First-principles data

Task: estimate the r2SCAN+rVV10 result for polar orthorhombic (Pca21) HfO2 with In on 3.12% of the cation sites and Nb on 3.12% of the cation sites (stress-free, one quasi-random Hf30InNbO64 cell).
Answer: crystal volume per cation-sublattice site 33.11 Å3 and average polar distortion amplitude per anion, measured from the fluorite positions 0.286 angstrom

Task: estimate the r2SCAN+rVV10 result for layered hexagonal GaN with buckling suppressed by constraint (at its own relaxed lattice constants).
Answer: crystal volume per cation-sublattice site 22.22 Å3 and ratio of the c to the a lattice parameter 1.428

Task: estimate the r2SCAN+rVV10 result for the antipolar Pbca polymorph of Hf0.5Zr0.5O2 co-substituted with gadolinium (6.25% of metal sites) and titanium (3.12% of metal sites) and compensated by oxygen vacancies (1.56% of oxygen sites) (σ = 0, single SQS configuration, Zr15Hf14Gd2TiO63).
Answer: crystal volume per cation-sublattice site 33.61 Å3

Task: estimate the r2SCAN+rVV10 result for Zn and Mo co-doped wurtzite AlN (6.25% and 2.08% of cation sites, respectively) (no applied stress, one quasirandom Al44Zn3MoN48 supercell, lowest-energy route found for polarity inversion of 48 f.u., path unconstrained).
Answer: transition-state cell volume normalised by the number of cation sites 21.46 Å3, c/a ratio at the transition state 1.614 and calculated Eg (at the transition state) 1.37 eV

Task: estimate the r2SCAN+rVV10 result for wurtzite Al0.75Sc0.25N with Y on 16.7% of the cation sites ((0001) film at 0% biaxial strain, one quasi-random Al28Sc12Y8N48 cell).
Answer: crystal volume per cation-sublattice site 24.61 Å3, ratio of the c to the a lattice parameter 1.509, mean wurtzite u value 0.4000 and in-plane film stress, averaged over the two in-plane directions (tensile > 0) 0.0 GPa

Task: estimate the r2SCAN+rVV10 result for polar orthorhombic (Pca21) ZrO2 with Y on 6.25% of the cation sites and Ta on 6.25% of the cation sites (clamped to the polar phase's (001) plane at -2% biaxial strain, in its own lowest orientation, one quasi-random Zr28Y2Ta2O64 cell).
Answer: crystal volume per cation-sublattice site 33.96 Å3 and in-plane film stress, averaged over the two in-plane directions (tensile > 0) -0.8 GPa

Q: What does r2SCAN+rVV10 give for Pca2₁ Hf0.5Zr0.5O2 with 3.12% Mg on cation sites, compensated by vacancies on 1.56% of O sites ((111) epitaxial film, biaxial strain of 0%, alloy modelled by one Zr16Hf15MgO63 SQS, spatially uniform switching by oxygen transit through the metal planes, via Pbcm)?
A: The transition-state cell volume normalised by the number of cation sites is 32.99 Å3 and the calculated Eg (at the transition state) is 3.94 eV.

Q: What does r2SCAN+rVV10 give for wurtzite GaN with Gd on 33.3% of the cation sites ((0001) film at 0% biaxial strain, one quasi-random Ga32Gd16N48 cell)?
A: The crystal volume per cation-sublattice site is 26.87 Å3, the ratio of the c to the a lattice parameter is 1.573, the mean wurtzite u value is 0.3872 and the in-plane film stress, averaged over the two in-plane directions (tensile > 0) is 0.0 GPa.